| Formula | Symmetry | Case | Functional | Remark | Result |
|---|---|---|---|---|---|
| a single V adatom on Mo(100) | - | - | PBEsol | - | distance to the nearest Mo atom (at the easiest hop's saddle) 2.17 Å; height above the clean surface's outermost atom (at the easiest hop's saddle) 1.00 Å; Bader charge (at the easiest hop's saddle) 0.36 e; magnitude of its Hirshfeld spin moment (at the easiest hop's saddle) 0.00 μB |
| a shorted capacitor of wurtzite Al0.67Sc0.33N (0001) between Pt(111) electrodes | - | 8 cation planes thick, ordered alloy with zigzag chains of the rarer cation, fcc Pt strained to fit the film, single domain, with In in place of all the outermost cations at its top interface, polarized toward the top interface, at the interface that the polarization points away from | r2SCAN+rVV10 | not checked against measurements | areal density of contacts from the film's N to the electrode's Pt 10.9 per nm²; shortest length of contacts from the film's N to the electrode's Pt 2.08 Å; mean length of contacts from the film's N to the electrode's Pt 2.11 Å; areal density of contacts from the film's Sc to the electrode's Pt 14.5 per nm²; shortest length of contacts from the film's Sc to the electrode's Pt 2.68 Å; mean length of contacts from the film's Sc to the electrode's Pt 3.33 Å |
| H₂O(ads) → OH(ads) + H(ads) on the Rh(100) surface | - | - | harmonic transition-state theory on r2SCAN+rVV10//rev-vdW-DF2 | the same calculation in rev-vdW-DF2 missed its lab check on barriers | log10 of the forward rate constant in s⁻¹ (200 °C) 7.4; log10 of the forward rate constant in s⁻¹ (300 °C) 8.2; log10 of the forward rate constant in s⁻¹ (400 °C) 8.7; log10 of the backward rate constant in s⁻¹ (300 °C, per site at unit coverages) 4.7; log10 of the reaction probability per collision from the gas (300 °C) -1.2 |
| MgO | Fm3̄m | Fe on the Mg site, net spin 4 μB at charge +2 and 5 μB at charge +1 | r2SCAN | such energies were too low in their lab check | vertical emission energy if radiative (electron capture at charge +2) 4.26 eV; vertical photoionization energy (hole release from charge +2) 1.43 eV |
| cubic TaN(100), initially unterminated, after 7.8 N/nm² were exchanged for 2 O each | - | 0.77 nm² cell | RPBE//r2SCAN+rVV10 | a rebuilt layer, which a real surface needn't reach; r2SCAN+rVV10's magnetism here may be an artefact; the slab may be too thin; the starting surface has a lower form | work function 4.64 eV; change in work function from the unmodified surface 1.70 eV |
| hydroxylated (0001) surface of α-Al₂O₃ at a bridging OH coverage of 15.3 nm⁻² | - | those unreacted O-H bonds that were held in place (16 per cell) around the step O-H* + Hf(OMe)4 → O-Hf(OMe)3* + MeOH, 1.4 nm² cell | finite-field PBEsol | not checked against measurements; each bond is taken as a local mode | summed infrared intensity of their stretches (before the step, field normal to the surface) 89 km/mol |
| monoclinic Ga₂O₃ | - | Mo on the Ga site, tetrahedral Ga site, charge +1, 2 unpaired electrons | HSE06 | - | distance from Mo to O (the nearest O) 1.85 Å; stretching force constant between Mo and O (the nearest O) 19.2 eV/Å²; distance from Mo to O (the 2nd to 4th nearest O) 1.92 Å; stretching force constant between Mo and O (the 2nd to 4th nearest O) 14.9 eV/Å² |
| bixbyite In2O3 | Ia-3 | C on O's site next to Ti on In's site, charge +2, spin 1/2, on the In site with 6 O at a mean 2.19 Å, about C1 symmetry, nucleus: In with 5 O at 2.13 to 2.22 Å and 1 C at 2.46 Å, 2.46 Å from the atom with the most spin | DD-PBE0 on HSE06 geometries | the isotropic part lacks core polarization | isotropic ¹¹⁵In hyperfine coupling a 316 MHz; axial ¹¹⁵In hyperfine coupling b (A∥ = a + 2b) 28.0 MHz |
| zinc-blende ZnS | - | Mo on the Zn site | r2SCAN | - | Bader charge of the Mo atom (defect charge +2) 1.53 e; Bader charge of the Mo atom (defect charge -2) 0.82 e |
| CoSi | P2₁3 | N interstitial, under 1 bar of N2, if no compound forms | PBEsol on rescaled r2SCAN geometries | not checked against measurements | log10 of the solubility in N atoms per host atom (100 °C) -41.5; log10 of the solubility in N atoms per host atom (400 °C) -25.0; log10 of the solubility in N atoms per host atom (800 °C) -17.3 |
| a shorted capacitor of wurtzite Al0.67Sc0.33N (0001) between Mo(110) electrodes | - | 8 cation planes thick, ordered alloy with zigzag chains of the rarer cation, bcc Mo strained to fit the film, abrupt single-domain model, with Hf in place of all the outermost cations at its top interface, polarized away from the top interface, planes counted from the interface that the polarization points away from | r2SCAN+rVV10 | not checked against measurements | mean cation Bader charge in cation plane 7 2.22 e; mean cation Bader charge in cation plane 8 2.03 e |
| free-standing ZrO₂ slab (parent phase: polar orthorhombic Pca21, orientation: (010), cation layers: 6) | - | polar axis c, 2×1 cell, bare, doped with 1 Al for Zr and 1 interstitial H per 54 Å² cell, dopants in the outermost cation layer | one-shot HSE06 on r2SCAN+rVV10 orbitals and geometries | not checked against measurements | solution energy (taking up corundum and H2O and giving off monoclinic ZrO2) -0.850 eV per Al |